Calculated properties

formula  symmetry  system  method  remark  result
FePd$_{3}$  P6$_{3}$/mmc, No. 194  neutral B interstitial ($\mathrm{B_{i}}$), 24-atom cell, Fe-rich  HSE06  doubtful: it includes the strain energy of another functional's geometry  defect formation enthalpy ΔH$_{f}$ -0.09 eV
HfAlC2  P4/mmm  (110) surface, 11.3 Å film  HSE06  doubtful: it includes the strain energy of another functional's geometry  specific surface energy 1.32 J/m^2
PbSnSSe (010) surface  P2$_{1}$/m, No. 11  6.3 Å film  r²SCAN  -  specific surface energy 0.38 J/m^2
Ca$_{3}$Bi$_{2}$Sb (10$\bar{1}$0) surface  P6$_{3}$/mcm, No. 193  14.3 Å film  SCAN+rVV10  -  calculated E$_{gap}$ 0.00 eV
TaRhCu$_{2}$  I$\bar{4}$m2, No. 119  neutral vacant Ta site ($\mathrm{Vac_{Ta}}$), 36-atom cell, from the pure elements  vdW-DF3-opt2  doubtful: it includes the strain energy of another functional's geometry  defect formation enthalpy ΔH$_{f}$ 1.51 eV
AuAg5  P-62m  Pd substituting for Ag (next to 9 Ag and 3 Au), 1 in 30  r2SCAN+SOC  doubtful: it includes the strain energy of another functional's geometry  ΔE$_{sub}$ -0.31 eV
La2AgGa2  P4/mbm  (100) surface, 7.1 Å film  MS-B86bl  doubtful: it includes the strain energy of another functional's geometry  specific surface energy 0.97 J/m^2
SnGe$_{2}$SeTe$_{2}$  Cm, No. 8  -  GGA-PBEsol  -  cell volume per atom 26.3 Å3/atom
Cd2OSe  I-42d  Cu substituting for Cd, 1 in 16  r2SCAN+D3(BJ)  -  total spin magnetic moment of the cell 1 Bohr magnetons; largest on-site spin moment 0.440 Bohr magnetons
In$_{3}$Si$_{3}$PTe$_{8}$  C2/m, No. 12  far pair  rMS-RPBEl  doubtful: it includes the strain energy of another functional's geometry  E(pair) − E(isolated defects) -0.111 eV
IrNi (001) surface  I4$_{1}$/amd, No. 141  9.3 Å film  MS-B86bl  -  specific surface energy 3.21 J/m^2
YB6  Pm-3m  Au substituting for Y, 1 in 4  PBEsol+SOC  -  density of states within about 0.4 eV of the Fermi energy 0.130 states/eV per atom
La3Se4  I-43d  Zr substituting for La, 1 in 12  optB88-vdW  -  density of states within about 0.4 eV of the Fermi energy 0.641 states/eV per atom
Ca2Pd4InSb3  P-4m2  neutral Ca-on-Pd antisite (site 2 of 3), 30-atom cell, from the pure elements  BEEF-vdW  doubtful: it includes the strain energy of another functional's geometry  defect formation enthalpy ΔH$_{f}$ 0.79 eV
Ta$_{2}$NbW$_{3}$ (010) surface  Cmmm, No. 65  13.6 Å film  GGA-PBEsol  -  calculated E$_{gap}$ 0.00 eV
hexagonal Mn3Ge  P63/mmc  Mg substituting for Ge, 1 in 6  r²SCAN  -  density of states within about 0.4 eV of the Fermi energy 0.700 states/eV per atom; spin polarization around the Fermi energy -32.95 %; total spin magnetic moment of the cell 60.46 Bohr magnetons; largest on-site spin moment 3.521 Bohr magnetons
Zn2GaNO2  Cmc21  (100) surface, 9.6 Å film  HSE06  -  calculated E$_{gap}$ 2.89 eV
TiMo$_{4}$S$_{8}$Se$_{2}$  Cm, No. 8  isolated sheet, 2 layers  rVV10  -  calculated E$_{gap}$ 0.00 eV
Ti$_{3}$PdPt$_{2}$In$_{3}$  P$\bar{6}$, No. 174  -  GGA-PBEsol  -  compression modulus 140 GPa
Hf2CrN3  I4/mmm  (001) surface, 6.6 Å film  r²SCAN  -  specific surface energy 1.17 J/m^2
AsS$_{2}$  P2$_{1}$, No. 4  -  rVV10  -  formation energy from the elements -0.22 eV/atom
ordered PbS$_{0.4}$Se$_{0.6}$  Immm, No. 71  -  HSEsol  -  calculated minimum direct band gap 0.718 eV
MgNi$_{6}$Ge$_{6}$ (10$\bar{1}$1) surface  P6/mmm, No. 191  11.4 Å film  vdW-DF3-opt1  -  vacuum work function 4.09 eV
CsRbPtC$_{2}$ (11$\bar{2}$0) surface  P3m1, No. 156  11.0 Å film  HSE06  -  calculated minimum direct band gap 1.730 eV